Formula & System & Theory & Result \\
\hline
clean copper (110) surface & reaction SiMe3(NMe2) → C5H14NSi* + H* (by C-H scission; SiMe3(NMe2) = (dimethylamino)trimethylsilane), A = 1.08 nm² per cell & r²SCAN+rVV10 & C–H separation at the saddle point for the bond that breaks 1.67 Å; lower bound on the imaginary frequency of the transition state 947 cm-1; ZPE(TS) − ZPE(separated reactants) -0.15 eV \\
clean ruthenium (0001) surface & reaction tBuCOOH → C5H9O2* + H* (by C-H scission; tBuCOOH = pivalic acid), A = 1.01 nm² per cell & r²SCAN+rVV10 & C–H separation at the saddle point for the bond that breaks 1.55 Å; lower bound on the imaginary frequency of the transition state 1010 cm-1 \\
otherwise hydrogen-terminated Si(110) surface & reaction CH3* + H* → CH4(g) (recombinative desorption) at two bonded surface atoms (Si-CH3 and Ge-H), A = 1.25 nm² per surface cell & r²SCAN+rVV10 & d(C–H) at the TS (bond formed) 1.46 Å; R(Si-C) in the transition-state geometry, bond broken 2.10 Å; R(Ge-H) in the transition-state geometry, bond broken 1.95 Å; lower bound on the imaginary frequency of the transition state 1186 cm-1 \\